According to r2SCAN, amorphous SiO2 on InAlAs2 (remark: a learned potential made the glass; this method failed its lab check) has a dielectric layer mass density of 2.308 g/cm³ and a relative permittivity of the insulating film at optical frequencies of 2.179. According to r2SCAN, amorphous Mg0.9Ga0.1O1.05 on GaN (remark: a learned potential made the glass) has a dielectric layer mass density of 3.166 g/cm³ and a relative permittivity of the insulating film at optical frequencies of 2.950. At the r2SCAN level, the 1L-MoS<sub>2</sub>–a-Sc<sub>0.6</sub>La<sub>0.4</sub>O<sub>1.5</sub> interface (remark: a learned potential made the glass; this method failed its lab check) shows a dielectric layer mass density of 4.844 g/cm³ and a relative permittivity of the insulating film at optical frequencies of 4.187. According to r2SCAN, amorphous Al0.6Hf0.4O1.7 on InGaAs2 (remark: a learned potential made the glass; this method failed its lab check) has a dielectric layer mass density of 5.740 g/cm³ and a relative permittivity of the insulating film at optical frequencies of 3.253.